Calculated properties

According to rev-vdW-DF2 on r2SCAN+rVV10 geometries, the reaction B-O + H2 → B-H + H-O of one molecule with one B-O bond in borosilicate glass with an atomic ratio B:Si = 4:15 (modeled as Si30B8O72) (one representative bond, r = 1.37 Å, attacked atom B (neighbors O ×3), leaving atom O (neighbors B ×1, Si ×1, bond angle 118°)) (remark: barely checked against measurements; the glass is a bond-switching model; probably about 0.2 eV too low, to judge by coupled cluster on molecules; the attacked bond doesn't fully break) has a transition-state energy (relative to the free gas and the empty glass) of 2.05 eV and an activation barrier (from the molecule's lowest state beside the bond) of 1.49 eV.
According to PBEsol ΔSCF on r2SCAN+rVV10 geometries, an N atom (bonded to H, C and Si) of intact adsorbed SiH2(NHtBu)2 on adsorbate-free Si(100) with buckled Si-Si dimers in a p(2×2) arrangement (0.42 nm⁻² coverage) (remark: its lab check passed, but had no case like this; at best metastable, as a reacted form is lower) has a core-level N 1s binding energy (from the vacuum level of the adsorbate-free surface, calibrated to one measured line) of 403.42 eV.
At the DFT-PBEsol level, wurtzite AlN with Ca on 8.33% of the cation sites and Zr on 8.33% of the cation sites ((0001) film at -1% biaxial strain, one quasi-random Al40Ca4Zr4N48 cell, uniform polarization reversal through the layered hexagonal structure) (remark: the same calculation in r2SCAN+rVV10 missed its lab check; real films switch at far lower fields) shows an intrinsic coercive field from the path's steepest slope (forward) of 32.2 MV/cm and an intrinsic coercive field from the path's steepest slope (backward) of 30.9 MV/cm.
At the r2SCAN+rVV10 level, one He atom in glassy In2O3 (at one cell's bottleneck, in a ring of 4 In and 4 O atoms, centred 1.68 Å from the nearest atom of the undisturbed glass, closest contact He to O 2.03 Å, at the transition state) (remark: a learned potential made the glass; a lower path may be missing) shows a Bader charge of He of -0.05 e, a largest displacement of an atom of the glass of 0.58 Å and a strain energy of the glass of 0.51 eV.